[PdCl3(OH)]2− in water, square planar, singlet | ωB97M-V/SMD//B3LYP-D4 with no outer waters | WBI(Pd–Cl): 0.40 | Wiberg bond index (WBI) between Pd and the hydroxo ligand: 0.43
low quartz (SiO2), nitrogen–magnesium defect pair (NO–MgSi), charge -1, C1 symmetry | DFT (r2SCAN) | N–Si bond length at the defect: 1.754 angstrom | net integrated spin magnetization: 2 Bohr magnetons